r²SCAN+rVV10 run on Ba₂LaGaSe₅ (space group Cmc2₁) finished: DOS-weighted average of E − E_VBM over occupied Ga 4s states = -6.70 eV, occupation n_4p per Ga atom = 1.8, occupation n_4p per Se atom = 4.9, DOS-weighted average of E − E_VBM over occupied Se 4p states = -1.45 eV
r²SCAN+rVV10 run on K2SnSb2Se6 (space group P-3) finished: DOS-weighted average of E − E_VBM over occupied Sb 5s states = -8.39 eV, occupation n_5p per Sb atom = 2.6, occupation n_4p per Se atom = 4.6, DOS-weighted average of E − E_VBM over occupied Se 4p states = -2.05 eV
r²SCAN+rVV10 run on Rb₃InBi₂ (space group Ibam) finished: DOS-weighted average of E − E_VBM over occupied Bi 6s states = -9.81 eV, occupation n_6p per Bi atom = 4.1, DOS-weighted average of E − E_VBM over occupied Bi 6p states = -0.97 eV
r²SCAN+U+rVV10 run on LaFe₂Br₈ (space group Cm) finished: DOS-weighted average of E − E_VBM over occupied Br 4p states = -2.14 eV